Simulation summary

Task: estimate the r²SCAN result for a near-interface hydrogen interstitial in a-Al₂O₃/bixbyite-In₂O₃(001) (2.1 Å into the bixbyite In2O3 from interface 1, bonded to 1 O at charge +1, bonded to 1 In at charge -1, Fermi level at the VBM of bixbyite In2O3, against H2 molecules) (remark: one site in one model; not converged with the cell's size; not checked against measurements).
Answer: E_form(q = -1) 3.89 eV

Task: estimate the harmonic transition-state theory on optB88-vdW//rev-vdW-DF2 result for the surface reaction WO(C₂H₅)Cl₃* + H* ⟶ WOCl₃* + C₂H₆* on the W(110) slab (remark: the same calculation in rev-vdW-DF2 missed its lab check on barriers; a lower path, on which other bonds change too, may exist; the barrier may be far too high, as the path may not begin at the reactant's lowest pose).
Answer: log10 of the forward rate coefficient in s⁻¹ per surface site at 200 °C, for unit coverages of the reactants -1.3, log10 of the forward rate coefficient in s⁻¹ per surface site at 300 °C, for unit coverages of the reactants 1.2, log10 of the forward rate coefficient in s⁻¹ per surface site at 400 °C, for unit coverages of the reactants 3.0 and log10 of the reverse rate constant in s⁻¹ at 300 °C, per site at unit coverages -2.5